First-principles data

hybrid DFT (HSE06) run on zinc-blende BN, B-site Ti, charge state +1 (remark: from a small supercell, whose images affect the defect strongly) finished: on-site force constant of Ti (in any direction) = 40.5 eV/Å²
DFT (PBEsol) run on 3C-GaP, Ga-site Ti, charge state +1 (remark: from a small supercell, whose images affect the defect strongly) finished: on-site force constant of Ti (in any direction) = 13.2 eV/Å²
DFT (r2SCAN) run on diamond cubic Si, substitutional Ti atom, charge-neutral finished: on-site force constant of Ti (in any direction) = 10.9 eV/Å²
DFT (r2SCAN) run on zinc-blende AlP (space group F-43m, No. 216), Al-site Ti, charge state +1 finished: on-site force constant of Ti (in any direction) = 13.7 eV/Å²
DFT (PBEsol) run on 3C-SiC (space group F-43m, No. 216), C-site Ti, +2 charge state, Ti relaxes to an interstitial-like position next to the vacated site (remark: from a small supercell, whose images affect the defect strongly) finished: on-site force constant of Ti (softest direction) = 23.7 eV/Å², on-site force constant of Ti (intermediate direction) = 31.5 eV/Å², on-site force constant of Ti (stiffest direction) = 31.5 eV/Å²
hybrid DFT (HSE06) run on zinc-blende AlAs (space group F-43m), Ti on Al's site, charge +1 finished: on-site force constant of Ti (in any direction) = 12.4 eV/Å²
DFT (r2SCAN) run on rhombohedral ZnInGaO4 (space group R3m, No. 160), Ga-site Ti, ordered cell, defect charge +1 finished: on-site force constant of Ti (softest direction) = 20.3 eV/Å², on-site force constant of Ti (intermediate direction) = 31.5 eV/Å², on-site force constant of Ti (stiffest direction) = 31.5 eV/Å²
DFT (PBEsol) run on alpha-Ga2O3 (space group R-3c), Ti on Ga's site, charge +1 finished: on-site force constant of Ti (softest direction) = 20.0 eV/Å², on-site force constant of Ti (intermediate direction) = 23.8 eV/Å², on-site force constant of Ti (stiffest direction) = 23.8 eV/Å²